the reaction ZrBr4* + AlCl3* → AlBrCl3* + ZrBr3* on Al-terminated D023-ZrAl3(110) was studied in r2SCAN+rVV10//rev-vdW-DF2 (remark: the same calculation in rev-vdW-DF2 missed its lab check; a lower path, on which other bonds change too, may exist; a reactant or product has no intact minimum), where its activation barrier from the separately adsorbed reactants equals 2.40 eV. Within r2SCAN+rVV10, the etch step *GaBr2 + Br2(g) → *GaBr2-Br + Br (on 1 P), where Br is shared with Ga (Br2 splitting its Br-Br bond; once the site has reacted with 2 Br2) on adsorbate-free GaP(110) (lateral cell size: 1.25 nm²) (remark: the molecule first splits at other atoms; the saddle covers only a later part of the step) is found to have a Ga-Br distance at the transition state (a bond that the reaction forms) of 2.86 Å and a Br-Br distance at the transition state (a bond that the reaction breaks) of 3.65 Å. Within r2SCAN with HSE06 band edges, Ar_i in monoclinic Al7BN8 (space group Cm, monoclinic) (ordered alloy, at the chemical-potential limit that minimizes the defect formation energy, μ_Ar = 0 eV referenced to the element) (remark: a lower state may be missing; the guest may have taken a host atom's site; an unsure finite-size correction; not checked against measurements) is found to have a formation energy with Fermi level at valence band top (charge +3) of 1.95 eV. Within r2SCAN meta-GGA, an O atom (bonded to 4 In; 2.78 Å from the defect) at an O vacancy with one H 2.6 Å away (charge -1; as H on metal; the missing O was bonded to 4 In; the metals nearest to the vacant site are In at 1.8 Å, In at 2.1 Å, In at 2.3 Å, In at 3.0 Å and In at 3.9 Å) in a-In2O3 (remark: such values missed their lab check; a learned potential made the glass; it may ionize in a larger cell; metals trap two of the electrons, and in HSE06 such forms are almost never as stable as charge +1) is found to have a quadrupole coupling C_Q of ¹⁷O of 3.11 MHz and a field-gradient asymmetry η of 0.49. Within r2SCAN on HSE06 geometries, the Sc_Hf-C_O complex in monoclinic hafnia (charge +2, spin 1/2, on the O site with 3 Hf at a mean 2.08 Å, about C1 symmetry, nucleus: O with 4 Hf at 2.11 to 2.29 Å, 2.54 Å from the atom with the most spin) is found to have a quadrupole coupling eQVzz/h of ¹⁷O of -1.00 MHz and a net spin on the atom (in its Voronoi cell) of 0.023 electrons. Within r2SCAN+rVV10, a surface Rh atom (bonded to 9 Rh, and to O of the adsorbate; level with the adsorbate-free surface's top heavy atom; one of 3 alike) beside the adsorbed product of the step Cu(acac)2 → Cu(acac)* + acac* on bare Rh(111) (coverage 1.01 per nm²) (remark: the product may have lower forms) is found to have a shortest bond length Rh-Rh of 2.59 Å, a longest bond length Rh-Rh of 2.76 Å and a bond length Rh-O (to the adsorbate) of 2.11 Å. Bi_B in cubic boron arsenide (space group F-43m, cubic) (overall spin moment 1 μB when the defect charge is +1, 0 μB when it is 0) was studied in HSE06 hybrid DFT (remark: such energies were too low in their lab check), where its vertical emission energy if radiative (electron capture at charge +1) equals 0.65 eV, its vertical photoionization energy (electron release from charge 0) equals 0.99 eV, its vertical emission energy if radiative (hole capture at charge 0) equals 0.83 eV and its vertical photoionization energy (hole release from charge +1) equals 1.18 eV. An O atom (bonded to 4 In at 2.09 to 2.32 Å) in amorphous In-Zn mixed oxide with a molar In-to-Zn ratio of 1:1 (melt-quench model no. 5, without defects) was studied in r2SCAN with semicore states (remark: such values missed their lab check; a learned potential made the glass), where its quadrupole coupling C_Q of ¹⁷O equals 2.62 MHz. Within ωB97M-V//r2SCAN+rVV10, SiH3(NMe2) adsorbed on hydroxylated tetragonal SrTiO3(001), SrO-ended, with 3.3 OH that bridge two Sr and 3.3 lattice OH per nm² (molecular adsorption, coverage 0.83 nm⁻²) (remark: not checked against measurements; the real surface's reconstruction is left out; the surface is metastable, as it has a lower form; a bond of the surface opens) is found to have an adsorption energy (negative if bound) of -1.64 eV. The band of the rock of CH3 bonded to N (mixed with the antisymmetric N-C stretch of CH3 bonded to N; the lower in wavenumber of 2 such; 9 modes per cell) at the reacting site after the step O-H* + Hf(NMe2)4 → O-Hf(NMe2)3* + HNMe2 on 4H-SiC(0001) with one Si–OH bond at every outermost Si atom (slab model with a cell area of 1.0 nm²) was studied in r2SCAN+rVV10 (remark: an idealized termination; the product may have lower forms), where its harmonic wavenumber (intensity-weighted mean) equals 1116 cm-1 and its harmonic wavenumber with D in place of H equals 874 cm-1. The Sn_Ga-Li_Ga complex in wurtzite gallium(III) nitride (minimum-energy configuration at every charge state) was studied in HSE06 hybrid DFT (remark: not checked against measurements), where its relaxation volume (charge 0) equals 7.9 Å³, its slope of the formation energy with tensile biaxial strain in the (001) plane (charge 0) equals -165 meV/%, its slope of the formation energy with tensile strain under uniaxial stress along [100] (charge 0, minimum over orientations) equals -73 meV/% and its slope of the formation energy with tensile strain under uniaxial stress along [100] (charge 0, maximum over orientations) equals -46 meV/%. Within r2SCAN+rVV10, a freestanding (010)-oriented nonpolar Pbcn ZrO2 thin film with a thickness of 6 cation layers (reference cell for hkl: 5.0 × 5.6 × 5.2 Å, adsorbate loading per face: 1 H2O per 26 Å²) (remark: not checked against measurements; the Pbcn crystal isn't quite a minimum; it may have no barrier to the lower form; only metastable) is found to have an energy relative to the bulk monoclinic (P21/c) phase and free H2O at 0 K of 342.9 meV per cation and an energy above the lowest structure found for this film of 164 meV per cation. Within r2SCAN+rVV10//rev-vdW-DF2, the reaction AlH2(acac)* → AlH2* + acac* on Pt(111) (acac: acetylacetonate) (remark: this method puts whole depositions too far uphill; a bond is so stretched that an adsorbate may be little more than its pieces) is found to have a reaction energy (each species adsorbed separately) of -1.50 eV. The N_i-C_i complex in diamond cubic silicon (space group Fd-3m, cubic) (overall spin moment 1 μB when the defect charge is 0, 0 μB when it is -1) was studied in HSE06 hybrid DFT (remark: such energies were too low in their lab check), where its vertical emission energy if radiative (electron capture at charge 0) equals 0.19 eV, its vertical photoionization energy (electron release from charge -1) equals 0.37 eV, its vertical emission energy if radiative (hole capture at charge -1) equals 0.77 eV and its vertical photoionization energy (hole release from charge 0) equals 0.95 eV. Within ωB97X-D3(BJ), the gas-phase abstraction Cu(P(CH3)3)(acac) + Cl → Cu(P(CH2)(CH3)2)(acac) + HCl (acac: acetylacetonate) is found to have a reaction entropy at 298 K and 1 bar of 18.5 J/(mol K) and a zero-point contribution to the reaction enthalpy of -15.7 kJ/mol. An O atom (bonded to 1 Ga and 3 Zn; 3.90 Å from the defect) at an O vacancy (charge 0; the missing O was bonded to 2 In, 1 Ga and 1 Zn; nearest metals In at 1.7 Å, In at 1.9 Å, Zn at 2.6 Å, Ga at 3.2 Å and Ga at 3.3 Å) in amorphous mixed oxide of indium, gallium and zinc in the atomic proportions 5:1:3 was studied in HSE06 on r2SCAN geometries (remark: such values missed their lab check; a learned potential made the glass), where its quadrupole coupling C_Q of ¹⁷O equals 3.38 MHz. Within optB86b-vdW on r2SCAN geometries, Ag_Ir in tetragonal iridium dioxide (IrO2) (space group P42/mnm, tetragonal) (remark: not checked against measurements) is found to have a solution energy (against bulk Ag and bulk Ir) of 2.71 eV. Within r2SCAN+rVV10, the short-circuited Nb/o-Hf0.5Zr0.5O2/Nb heterostructure (polar Pca2_1 phase, all layers (001)-oriented) (single-domain cation-ordered film of 8 cation layers, sharp interfaces, bcc Nb electrodes strained to the film lattice, P relative to cubic fluorite) (remark: not checked against measurements) is found to have an out-of-plane zero-field polarization of the structure in the film's middle (counted from cubic fluorite) of 51.3 μC/cm², an electric displacement field in the film's middle of 50.4 μC/cm², an out-of-plane strain in the film's middle (relative to the bulk at the same in-plane lattice) of 0.0 % and a mean out-of-plane polar cation-anion offset in the bulk of 0.29 Å. Ga on Al's site next to Si on Al's site in wurtzite AlN (space group P63mc) (charge +1, atom: Si with 4 N at 1.77 to 1.78 Å, part of the defect) was studied in r2SCAN meta-GGA, where its Bader charge of Si (ground state) equals 3.05 e. Within LC-ωPBE-D3(BJ)/SMD//B3LYP-D4, cleavage of the Ti–N bond in TiF3-NH2 by HO2⁻ in aqueous solution, the O-O bond of the attacking HO2⁻ staying whole, TiF3-NH2 modelling oxidized Ti nitride surfaces (3 extra explicit H2O, [etchant] = 1 M, incoming ligand coordinates to the metal first) (remark: this method missed its lab check; the change with temperature is unreliable; the metal has fewer neighbors than in many solids, so may react far more easily than its film; the metal may hold too few waters; ωB97M-V's barriers on metals are below measured ones) is found to have a log10 of the Eyring rate per bond in s⁻¹ (80 °C, 1 mol/L of etchant) of 6.9. Within DD-RSH-CAM, Pd_Zn in orthorhombic ordered Mg0.5Zn0.5O (space group Pmc21, orthorhombic) (ordered alloy) is found to have a highest stable charge of 2 e and a lowest stable charge of -1 e. Within r2SCAN+rVV10 on rev-vdW-DF2 geometries, an ordered monolayer of the amine C12H27N (R-NH2 → RNH2*, R = dodecyl) on adsorbate-free Ni(111) surface (remark: this kind of calculation missed its lab check) is found to have a packing density with the lowest energy per molecule (out of 3.85, 4.81 and 5.5) of 3.85 molecules/nm². Within r2SCAN+rVV10, a Ga atom (in C2H6Ga; bonded to 2 C, and to 4 W of the surface) of the adsorbed product of the step GaMe3 → GaMe2* + Me* on bare W(110) slab (coverage = 0.88/nm2) (remark: the product may have lower forms) is found to have a shortest bond length Ga-C of 1.97 Å, a longest bond length Ga-C of 2.04 Å, a shortest bond length Ga-W (to the surface) of 2.61 Å, a longest bond length Ga-W (to the surface) of 3.12 Å and a height above the adsorbate-free surface's top heavy atom of 2.1 Å. the aqueous [Zr(C4H2O4)(OH)2(H2O)2] complex (octahedral, singlet, ligand bound by 2 carboxyl O; ligand, in any protonation state: maleate) was studied in B3LYP-D4/C-PCM with 12 explicit outer waters, where its mean bond length from Zr to the ligand's carboxyl O equals 2.135 Å, its mean bond length from Zr to hydroxide equals 1.990 Å, its mean bond length from Zr to water equals 2.248 Å, its number of hydrogen bonds donated to the outer waters equals 6 and its number of hydrogen bonds accepted from the outer waters equals 5. Within HSE06 on r2SCAN geometries, an O atom (bonded to 3 In and 1 Ga; 2.77 Å from the defect) at interstitial H (charge -1; as a hydroxyl; nearest metals In at 2.5 Å, Ga at 2.7 Å, In at 2.8 Å, In at 2.8 Å and Ga at 2.9 Å) in amorphous In-Ga mixed oxide with a molar In-to-Ga ratio of 2:1 (remark: such values missed their lab check; a learned potential made the glass; it may ionize in a larger cell; metals trap two of the electrons, and in HSE06 such forms are almost never as stable as charge +1; includes a lasting rearrangement of the glass) is found to have a quadrupole coupling C_Q of ¹⁷O of 2.10 MHz. A kink in the alternating A- and B-type close-packed steps on the (0001) surface of hexagonal titanium (Ti) (space group P63/mmc, hexagonal) (no reconstruction, from the (-1 3 -2 18) vicinal surface with 9.0 Å wide terraces and a kink-kink distance of 7.2 Å, average of A- and B-type steps) was studied in r2SCAN+rVV10 on rescaled PBEsol geometries (remark: this method missed its lab check; not converged with the slab's thickness or the k-mesh; run without spin, though a magnetic state lies lower), where its kink formation energy equals 90 meV, its mean distance between thermal kinks (estimated at 25 °C for independent kinks) equals 5.2 nm, its mean distance between thermal kinks (estimated at 200 °C for independent kinks) equals 1.6 nm and its mean distance between thermal kinks (estimated at 400 °C for independent kinks) equals 0.98 nm. Re diffusion by exchange with a vacancy in trigonal tantalum hemicarbide (Ta2C) (space group P-3m1, trigonal) (replacing tantalum, with a tantalum-site vacancy as its partner) was studied in r2SCAN meta-GGA (remark: a structure wasn't relaxed in its final electronic state), where its magnetic moment of Re (in the lowest state) equals 0 μB, its relaxation volume (in the lowest state) equals -5.9 Å³ and its shortest Re-C distance (in the lowest state) equals 2.10 Å. Within r2SCAN meta-GGA, the N_O-La_Hf complex in ordered Hf0.5Zr0.5O2 (space group Pc, monoclinic) (orthorhombic (polar), (001) planes occupied alternately by Hf and Zr, defect charge 0, O site with CN = 4, C1 local symmetry) is found to have a bond length N-O (at the defect) of 1.518 Å and a net spin moment of 0 μB. Ca_Ga in beta-gallium(III) oxide (charge 0, spin 1/2, on the Ga site with 6 O at a mean 2.00 Å, about C1 symmetry, nucleus: Ga with 4 O at 1.81 to 1.91 Å, 1.91 Å from the atom with the most spin) was studied in HSE06 hybrid DFT (remark: the isotropic part lacks core polarization), where its principal ⁶⁹Ga hyperfine value (smallest in size) equals -69.9 MHz, its principal ⁶⁹Ga hyperfine value (middle in size) equals -74.6 MHz and its principal ⁶⁹Ga hyperfine value (largest in size) equals -76.8 MHz. Within RPBE//r2SCAN+rVV10, the etch step (*C)3CH + H2O(g) → (*C)2CH(OH) + *CH (H2O breaking the C-C back bond) on H-passivated diamond(111), one H on each top C atom (lateral cell size: 0.88 nm²) (remark: not checked against measurements) is found to have an adsorption energy before reaction (negative if bound) of 0.03 eV, a reaction energy (from the separated reactants to the product) of 6.00 eV and a reaction energy (from the separated reactants to the product, at the best site found) of 5.91 eV. Within ωB97M-V//ωB97X-D3(BJ), the gas-phase dissociation SeMe(NHtBu)⁺ → Se(NHtBu) + CH3⁺ (remark: not checked against measurements; the ion is at best metastable) is found to have a dissociation energy at 0 K of 4.69 eV. An ordered monolayer of the carboxylic acid C12H24O3 (R-COOH → RCOO* + ½ H2, R = 11-hydroxyundecyl) on bare Au(111) (5.49 molecules per nm², 2 per cell) was studied in BEEF-vdW on rev-vdW-DF2 geometries (remark: not checked against measurements; without the herringbone reconstruction), where its reaction energy per molecule (from the uncoated surface and the gas, negative if favourable) equals -0.01 eV and its work function of the uncoated surface equals 5.37 eV.